- Ga1 In1 Mg1 O4 [R3m], (11-20) facet, 6.7 Å film: DFT (r2SCAN) calculated band gap 2.3 eV
- Br1 K1 O3 [R3m], (11-20) facet, 17.8 Å film: DFT-LDA calculated band gap 3.9 eV